Computed values

At the DFT-HSE06 level, N_Si close to the Si₃N₄–Si(001) interface (4.3 Å deep in Si, measured from interface 1) (remark: one site in one model; a metastable level; this method missed its lab check) shows a thermodynamic charge-state transition energy (0/-1) from the top of the silicon valence band of 0.85 eV.
According to DFT-HSE06, N on Si's site near the interface of SiO2 on Si(001) (model 2) (8.3 Å into the Si from interface 1) (remark: one site in one model; this method missed its lab check) has a thermodynamic charge-state transition energy (+1/0) from the top of the silicon valence band of 0.38 eV and a thermodynamic charge-state transition energy (0/-1) from the top of the silicon valence band of 0.89 eV.
At the DFT-r2SCAN level, Ge on Si's site near the interface of HfO2/SiO2 on Si(001) (1.2 Å into the amorphous SiO2 from interface 2, the first interface of SiO2 with HfO2, at a site bonded to 4 O) (remark: one site in one model; one charge is only metastable; includes a wider rearrangement of the stack; the same calculation in HSE06 missed its lab check) shows a thermodynamic charge-state transition energy (0/-1) from the top of the silicon valence band of 1.01 eV and a thermodynamic charge-state transition energy (-1/-2) from the top of the silicon valence band of -0.25 eV.